{"formula": "U2H2Br3Cl", "sg": "No. 156", "xc": "r2SCAN+rVV10", "size of the spin moment per uranium atom with spin-orbit interaction included [μ_B]": 2.19}
{"formula": "TiVAu", "sg": "No. 129", "xc": "r2SCAN", "size of the spin moment per vanadium atom with spin-orbit interaction included [μ_B]": 1.69}
{"formula": "Yb2Mn2O7", "sg": "Fd-3m", "xc": "r2SCAN+U", "size of the spin moment per ytterbium atom with spin-orbit interaction included [μ_B]": 0.85, "size of the spin moment per manganese atom with spin-orbit interaction included [μ_B]": 2.69, "net spin moment with SOC [μB per formula unit]": 7.84}
{"formula": "NaLiReF6", "sg": "No. 163", "xc": "r2SCAN", "size of the spin moment per rhenium atom with spin-orbit interaction included [μ_B]": 1.45, "net spin moment with SOC [μB per formula unit]": 2.94}
{"formula": "CmPN3", "sg": "No. 4", "xc": "r2SCAN", "Cm spin moment magnitude (with SOC) [μ_B]": 5.74, "net spin moment with SOC [μB per formula unit]": 5.83}
{"formula": "TiVTe4", "sg": "No. 12", "xc": "r2SCAN+rVV10", "size of the spin moment per vanadium atom with spin-orbit interaction included [μ_B]": 1.70}
{"formula": "MoFe2Pt5", "sg": "No. 55", "xc": "r2SCAN", "size of the spin moment per molybdenum atom with spin-orbit interaction included [μ_B]": 0.73, "size of the spin moment per iron atom with spin-orbit interaction included [μ_B]": 3.36}
{"formula": "Ta2VTe6", "sg": "C2/m", "xc": "r2SCAN+rVV10", "size of the spin moment per vanadium atom with spin-orbit interaction included [μ_B]": 2.11}
{"formula": "AlVWO6", "sg": "No. 163", "xc": "r2SCAN+U", "size of the spin moment per vanadium atom with spin-orbit interaction included [μ_B]": 1.59}
{"formula": "Na2YPaTe4", "sg": "No. 10", "xc": "r2SCAN+rVV10", "size of the spin moment per protactinium atom with spin-orbit interaction included [μ_B]": 1.31}
{"formula": "Rb3WCl7", "sg": "No. 127", "xc": "r2SCAN+U+rVV10", "size of the spin moment per tungsten atom with spin-orbit interaction included [μ_B]": 1.22}
{"formula": "Rb3Ca2US6", "sg": "C2/m", "xc": "r2SCAN+rVV10", "size of the spin moment per uranium atom with spin-orbit interaction included [μ_B]": 1.10, "net spin moment with SOC [μB per formula unit]": 0.93}
{"formula": "Ba5Yb8Zn4O21", "sg": "No. 87", "xc": "r2SCAN", "size of the spin moment per ytterbium atom with spin-orbit interaction included [μ_B]": 0.84}
{"formula": "CuHgH2F8", "sg": "No. 2", "xc": "r2SCAN+rVV10", "size of the spin moment per copper atom with spin-orbit interaction included [μ_B]": 0.15, "net spin moment with SOC [μB per formula unit]": 0.33}
{"formula": "Rb3Pu2HfS6", "sg": "No. 12", "xc": "r2SCAN+rVV10", "size of the spin moment per plutonium atom with spin-orbit interaction included [μ_B]": 4.73, "net spin moment with SOC [μB per formula unit]": 10.67}
{"formula": "Ni5PdPt6", "sg": "Cmmm", "xc": "r2SCAN", "size of the spin moment per nickel atom with spin-orbit interaction included [μ_B]": 0.97, "size of the spin moment per palladium atom with spin-orbit interaction included [μ_B]": 0.24, "size of the spin moment per platinum atom with spin-orbit interaction included [μ_B]": 0.37, "net spin moment with SOC [μB per formula unit]": 6.90}
{"formula": "RbPb2PuCl8", "sg": "No. 47", "xc": "r2SCAN+rVV10", "size of the spin moment per plutonium atom with spin-orbit interaction included [μ_B]": 4.61, "net spin moment with SOC [μB per formula unit]": 4.85}
{"formula": "HfCo2Cu", "sg": "No. 123", "xc": "r2SCAN", "size of the spin moment per hafnium atom with spin-orbit interaction included [μ_B]": 0.19, "size of the spin moment per cobalt atom with spin-orbit interaction included [μ_B]": 0.73, "net spin moment with SOC [μB per formula unit]": 0.86}
{"formula": "La6FeSn2S14", "sg": "P3", "xc": "r2SCAN", "size of the spin moment per iron atom with spin-orbit interaction included [μ_B]": 3.47, "net spin moment with SOC [μB per formula unit]": 4.00}
{"formula": "Y6CrBi2", "sg": "No. 189", "xc": "r2SCAN+rVV10", "size of the spin moment per chromium atom with spin-orbit interaction included [μ_B]": 3.61, "net spin moment with SOC [μB per formula unit]": 0.81}
{"formula": "Ca3Fe3SbSi2O14", "sg": "No. 150", "xc": "r2SCAN+U", "size of the spin moment per iron atom with spin-orbit interaction included [μ_B]": 3.84, "net spin moment with SOC [μB per formula unit]": 5.00}
{"formula": "Co6NiPt5", "sg": "No. 71", "xc": "r2SCAN", "size of the spin moment per cobalt atom with spin-orbit interaction included [μ_B]": 2.16, "size of the spin moment per nickel atom with spin-orbit interaction included [μ_B]": 0.84, "size of the spin moment per platinum atom with spin-orbit interaction included [μ_B]": 0.37, "net spin moment with SOC [μB per formula unit]": 14.74}
{"formula": "Zr2PdPtGa2", "sg": "No. 187", "xc": "r2SCAN", "size of the spin moment per zirconium atom with spin-orbit interaction included [μ_B]": 0.20}
{"formula": "V5Sb4", "sg": "No. 87", "xc": "r2SCAN", "size of the spin moment per vanadium atom with spin-orbit interaction included [μ_B]": 1.84, "net spin moment with SOC [μB per formula unit]": 5.75}
{"formula": "Li3CuU2S6", "sg": "No. 2", "xc": "r2SCAN", "size of the spin moment per uranium atom with spin-orbit interaction included [μ_B]": 1.77, "net spin moment with SOC [μB per formula unit]": 3.77}
{"formula": "La2MnIr4P3", "sg": "No. 115", "xc": "r2SCAN", "size of the spin moment per manganese atom with spin-orbit interaction included [μ_B]": 3.32}
{"formula": "Pu2AsO2", "sg": "No. 164", "xc": "r2SCAN", "size of the spin moment per plutonium atom with spin-orbit interaction included [μ_B]": 3.90}
{"formula": "BiCr4Se8", "sg": "No. 166", "xc": "r2SCAN", "size of the spin moment per selenium atom with spin-orbit interaction included [μ_B]": 0.17, "net spin moment with SOC [μB per formula unit]": 11.11}
{"formula": "K2HfIrO6", "sg": "No. 225", "xc": "r2SCAN", "size of the spin moment per iridium atom with spin-orbit interaction included [μ_B]": 0.91, "size of the spin moment per oxygen atom with spin-orbit interaction included [μ_B]": 0.14}
{"formula": "RaRu2Xe5F22", "sg": "Fmmm", "xc": "r2SCAN", "size of the spin moment per ruthenium atom with spin-orbit interaction included [μ_B]": 1.61, "net spin moment with SOC [μB per formula unit]": 5.98}
{"formula": "GaPu3S6", "sg": "No. 36", "xc": "r2SCAN", "size of the spin moment per plutonium atom with spin-orbit interaction included [μ_B]": 4.54, "net spin moment with SOC [μB per formula unit]": 14.54}
{"formula": "Ta5Cr4Fe", "sg": "P4/mmm", "xc": "r2SCAN", "size of the spin moment per chromium atom with spin-orbit interaction included [μ_B]": 0.96, "size of the spin moment per iron atom with spin-orbit interaction included [μ_B]": 1.28}